First-principles data

compound, space group, theory, result, experiment
cubic Rb2AgFeCl6, Fm-3m, r²SCAN+rVV10, energy of formation -1.59 eV per atom, -
FeF2, P-31m, r²SCAN+U+rVV10, net moment 0.44 μB per atom, "FeF2 (amorphous): saturation moment per atom = 1.3 μB (film, approximate; saturated at high field, below 21 K, magnetization)"
rhombohedral KCl2, R-3m, HSE, computed band gap 4.00 eV, -
RbBiHgF6, P-6, r²SCAN, net moment 0.00 μB per atom, -
cubic TiFe3, Fm-3m, r²SCAN, energy of formation -0.12 eV per atom, -
orthorhombic Sc2Hf2ZrPt5, Cmcm, r²SCAN, volume 18.7 Å³ per atom, -
monoclinic Rb2K2O(O2), C2/m, G₀W₀@HSE06, least direct gap by G0W0 from HSE06 4.36 eV; excess of the least direct gap over the band gap by G0W0 from HSE06 0.27 eV, -
tetragonal BaAgInP2, I-4m2, r²SCAN+rVV10, density 5.92 g/cm³; energy above competing phases 71 meV/atom; cohesive energy 3.65 eV/atom, -
inverse perovskite LiBaF3, -, "an optimally tuned hybrid (PBE-based, with a spin-orbit correction)", "computed excess of the least direct gap over the band gap, by the optimally tuned hybrid 0.00 eV", -
Be2SiO4, I-4, HSE, energy of formation -2.79 eV per atom, "Be2SiO4 (phenacite, R-3): formation enthalpy = -512.5 kcal/mol (298 K)"
monoclinic Tm2CO, C2/c, r²SCAN, density 10.62 g/cm³; states at Fermi level 0.046 per eV per atom, -
orthorhombic CoF3, Cmmm, HSE, energy of formation -2.22 eV per atom, "CoF3 (trigonal, R-3c): formation enthalpy = -779 kJ/mol, or -2.02 eV/atom"